half-Heusler LuNiBi by HSE -> calculated least direct gap 0.74 eV
tetragonal BaYCuCoO5 (P4mm) by r²SCAN -> net moment 0.0 μB per atom
BaCrSi2O6 (I4/mmm) by r2SCAN+rVV10 -> density 4.06 g/cm³, energy above competing phases 12 meV/atom, cohesive energy 6.24 eV/atom
tetragonal YBi2O4Cl (P4/mmm) by r²SCAN -> share of O p in the valence edge 64 %
tetragonal Li2BaAs2 (I4/mmm) by DD-r2SCANH with spin-orbit coupling -> calculated band gap 0.8 eV
Cu2SiO4 (I-42m) by r²SCAN -> energy of formation -1.6 eV per atom
CsNb3Te3 (P63/m) by r2SCAN+rVV10 -> largest atomic moment 0.51 μB, magnetisation 0.00 T, size of the spin polarisation at Fermi level 0.0 %, lead of parallel spins over the best other order -24 meV per magnetic atom
orthorhombic Hg2GaF5 (Immm) by GGA-PBE -> calculated band gap 2.2 eV
triclinic Zn2(NH3)H(BH4)2(NH2) (P1) by GGA-PBE -> volume 11 Å³ per atom
Hf3TaB4 (Pmm2) by r²SCAN -> net moment 0.0 μB per atom
rhombohedral VMoCl6 (R-3) by r2SCAN+U+rVV10 -> volume 22 Å³ per atom
Rb3V2Cl7 (Cmmm) by r2SCAN+rVV10 -> energy of formation -2.0 eV per atom
tetragonal EuRhGe (I4_1md) by r²SCAN -> density 8.27 g/cm³, cohesive energy 4.60 eV/atom, states at Fermi level 1.14 per eV per atom
tetragonal Mn2NiHg2 (I4/mmm) by r²SCAN -> shear modulus 13 GPa, Young's modulus 37.1 GPa
tetragonal U2ReC2 (I4/mmm) by r²SCAN -> net moment 0.0 μB per atom
orthorhombic LiVF3 (Fdd2) by r2SCAN+rVV10 -> net moment 0.0 μB per atom
NiV2S4 (Fd-3m) by r²SCAN -> density 4.11 g/cm³, cohesive energy 4.68 eV/atom, states at Fermi level 0.799 per eV per atom
tetragonal GdCuAl3 (I4mm) by r²SCAN -> energy of formation -0.5 eV per atom
triclinic Hf(TeO3)F2 (P-1) by r2SCAN+rVV10 -> volume 16 Å³ per atom
Nd3CoNi2Ga3 (P-6) by GGA-PBE -> volume 19 Å³ per atom
rhombohedral Pa2Mo2O11 (R-3m) by r²SCAN -> net moment 0.0 μB per atom
orthorhombic BaZn2BiAs (Pnma) by r²SCAN -> energy of formation -0.7 eV per atom
NaPSeS2 (P21) by r²SCAN -> volume 25 Å³ per atom
LaNiGe (Pnma) by r²SCAN -> energy of formation -0.7 eV per atom